monoclinic CrAu4 (C2/m), biaxially strained by +4.5% in the (001) plane, cell otherwise fixed; SevenNet-l3i5 (machine-learned potential); largest normal-mode wavenumber at the simulation cell's Brillouin-zone center: 116.2 cm⁻¹
tetragonal Y2PtN2 (I4/mmm); PBEsol; wavenumber of the lowest-lying optical phonon at the Brillouin zone centre (negative if imaginary): 113.0 cm⁻¹
Ti2NbGeSi5 (C2); HSE06; D(E) averaged from about 0.2 eV below to about 0.2 eV above E_F: 0.238 states/eV per atom
rhombohedral SrLaPSe (R3m), +0.8% biaxial strain parallel to (0001); r2SCAN; total energy per atom referenced to zero strain: 1.257 meV per atom; average in-plane normal stress (+ tensile, − compressive): 0.844 GPa
InN (F-43m), +2.4% uniaxial strain along [111], other dimensions held; HSE06; calculated smallest valence-to-conduction band gap at the same k-point: 0.349 eV; vs expt.: unstrained InN (zincblende, F-43m): band gap = 0.61 eV (direct)
tetragonal TiNbMoSi5 (P4/mmm); SOGGA; atomic volume: 14.1 Å³ per atom
rhombohedral Zr3TaC2N2 (R-3m), -3% biaxial strain parallel to (0001); PBEsol; atomic volume: 11.3 Å³ per atom
hexagonal AuZn5 (P-62m), -1% biaxial strain parallel to (0001); PBEsol; atomic volume: 14.2 Å³ per atom
rhombohedral AgAuSrSnCl6 (R3); AM05 (remark: doubtful: it includes the strain energy of another functional's geometry); ΔE_mix vs. R3 Ag2SrSnCl6 and R3 Au2SrSnCl6: -0.652 meV per atom
cubic Sr2RuGaO6 (Fm-3m); r2SCAN (remark: not the ground state); m_e*: 1.15 m₀
trigonal SrAl2C2 (P-3m1), biaxially strained by +2.4% in the (0001) plane, cell otherwise fixed; PET-OMat-S (machine-learned potential); total energy per atom referenced to zero strain: 13.62 meV per atom; average in-plane normal stress (+ tensile, − compressive): 5.952 GPa
AuGaS2 (I-42d); HSE06 (remark: without LO-TO splitting); maximum zone-center phonon frequency (no LO-TO splitting): 359 cm⁻¹
trigonal ZrSnPt3Se10 (P3m1), at p = 6 GPa; r2SCAN+rVV10+SOC; calculated energy gap: 0.00 eV
tetragonal MgAlNS (P4/mmm); LAK; calculated smallest valence-to-conduction band gap at the same k-point: 0.880 eV
trigonal HfMn2Pt9 (P-3m1); optB88-vdW; D(E) averaged from about 0.4 eV below to about 0.4 eV above E_F: 0.695 states/eV per atom; electron spin polarization in an energy window around E_F: 26.55 %; largest atomic spin magnetic moment: 3.757 Bohr magnetons
Ti2Sn (P-62m); PET-OMat-S (machine-learned potential); ΔE_f: -0.21 eV atom⁻¹